Task: estimate the HSE06 result for a Cd substitutional on Ca (CdCa) in monocalcium aluminate (CaAl2O4) (space group P21/m) (substituted fraction x = 1/4).
Answer: substitution energy E_sub 4.4 eV

Task: estimate the HSE06 result for a Cr substitutional on Fe (CrFe) in D019 Fe3Sn (space group P63/mmc) (substituted fraction x = 1/18) (remark: doubtful: the cells may differ in a second way, such as a distortion that only some of them made, so their differences needn't come from the stated change).
Answer: substitution energy E_sub 0.3 eV

Task: estimate the SevenNet-0 (machine-learned potential) result for As substituting for Ti in B11 TiAu (space group P4/nmm) (1 in 16).
Answer: substitution energy E_sub 0.8 eV

Task: estimate the vdW-DF result for a Te substitutional on Se (TeSe) (site 3 of 3) in ordered NbWS2.5Se1.5 (space group P1) (substituted fraction x = 1/6) (remark: doubtful: it includes the strain energy of another functional's geometry).
Answer: substitution energy E_sub 0.8 eV